HSE06+D3 predicts that Sb₄Te₃S₃ in Pmc2₁ has a calculated energy gap of 1.22 eV.
DFT-HSE06 gives KCuTe₂ in P4/nmm a calculated energy gap of 0.00 eV.